formula  symmetry  system  functional  result
ZnAlPS  R3m, no. 160  -  r2SCAN+rVV10  net magnetic moment μ 0.0 μB per atom
Ag$_2$HgSe$_2$  C2/m, no. 12  -  optB86b-vdW  D$_{calc}$ 7.67 g/cc; signed distance to the hull of all other phases (positive above) 20 meV per atom
Rh$_2$NbGa  I4/mmm, no. 139  -  r2SCAN+rVV10  fully quasi-harmonic mean linear thermal expansivity at T = 300 K computed with r2SCAN 9.1 ×10⁻⁶ K⁻¹; degree of cancellation of the positive thermal expansivity contribution by negative-γ phonon modes at T = 300 K (r2SCAN meta-GGA) 0.00 %
Pr$_4$Cu$_3$Bi$_8$  P$\bar{4}$2m, no. 111  (100) surface plane  r2SCAN  work function Φ 4.0 eV